Calculated properties

TiSiO4 (space group Cmmm)
functional: PBEsol
atomic volume: 9.1 Å³ per atom